Computed values

At the r²SCAN+rVV10 level, the reaction Ge-O + NH3 → Ge-NH2 + H-O of one molecule with one Ge-O bond in GeO$_{2}$ with an amorphous structure (one site picked for a low TS, d(Ge–O) = 1.77 Å, CN(attacked Ge) = 4 O, CN(leaving O) = 2 Ge, θ(Ge–O–Ge) = 114°, pre-reactive complex) (remark: a learned potential made the glass) shows a distance between the attacked Ge and the leaving O of 1.88 Å, a separation between the Ge under attack and the incoming molecule's N of 1.98 Å, a r(N_mol···H_transferred) of 1.02 Å and an internuclear distance r from the migrating H to the leaving-group O of 2.25 Å.